Calculated properties

* Pt [I4/mmm], Lu substituting for Pt, 1 in 36: HSE density of states within about 0.4 eV of the Fermi level 1.063 states/eV per atom
* Zr3Co4Ge4 [C2/m], substitutional nickel impurity at the cobalt site, 1 in 12: GGA-PBEsol (remark: doubtful: it relaxed to a cell whose proportions differ from the given one's by over 8%) density of states within about 0.4 eV of the Fermi level 0.716 states/eV per atom
* Ca4InSb [P4/mmm], Sn substituting for Sb, 1 in 4: r²SCAN density of states within about 0.4 eV of the Fermi level 0.455 states/eV per atom
* KNp2Se6 [Immm]: GGA-PBEsol density of states within about 0.4 eV of the Fermi level 1.366 states/eV per atom, spin polarisation near the Fermi level 93.05 %, largest spin moment on one atom 3.122 μB
* B20 PtAl [P213], Ir substituting for Al, 1 in 32: GGA-PBEsol density of states within about 0.4 eV of the Fermi level 0.272 states/eV per atom
* 1T-PtSe2 [P-3m1]: vdW-DF-cx density of states within about 0.4 eV of the Fermi level 0.278 states/eV per atom
* ScHf3Pt12 [P4/mmm], neutral hafnium on the platinum site (site 1 of 5), 32-atom cell: r²SCAN density of states within about 0.4 eV of the Fermi level 0.263 states/eV per atom
* yttrium hexaboride [Pm-3m], substitutional titanium impurity at the yttrium site, 1 in 8: HISS density of states within about 0.4 eV of the Fermi level 0.100 states/eV per atom
* Sr2Pd5P2 [P4/mmm], neutral palladium vacancy (12-fold site), 36-atom cell: HSE density of states within about 0.4 eV of the Fermi level 0.302 states/eV per atom
* Pd2CuSn [Pmmm], neutral copper vacancy (next to 8 Pd and 4 Sn), 32-atom cell: r²SCAN density of states within about 0.4 eV of the Fermi level 0.431 states/eV per atom
* L1₂-ordered Pt3Ag, substitutional molybdenum impurity at the platinum site, 1 in 24: rev-vdW-DF2 density of states within about 0.4 eV of the Fermi level 0.824 states/eV per atom
* Ba3NiO5 [I4/mcm], F substituting for O (next to 6 Ba), 1 in 20: r²SCAN density of states within about 0.4 eV of the Fermi level 0.363 states/eV per atom, spin polarisation near the Fermi level -59.41 %, net spin moment of the cell 15 μB, largest spin moment on one atom 1.960 μB